## La2SiP (Cmcm)
HSE results
mean atomic volume: 27.0 Å³/atom

## yttrium copper cobalt oxide (Y24Cu7CoO48) (P-1)
r2SCAN+U results
remark: the magnetic order is undecided
maximum magnetic moment on an individual atom: 1.78 Bohr magnetons
μ_0M: 0.02 T
E(lowest non-FM order) − E(FM): 0.0 meV per magnetic atom

## TiNbC (Imma)
r²SCAN results
E_f: -0.61 eV/atom

## copper molybdenum oxide (Cu3Mo2O9) (P-1), (121)-oriented surface
r²SCAN results
energy of adsorption of H2O (r²SCAN meta-GGA): -0.86 eV
energy of adsorption of NH3 (r²SCAN meta-GGA): -1.25 eV
ΔE_ad(H2O) − ΔE_ad(NH3) from DFT with r²SCAN: 0.393 eV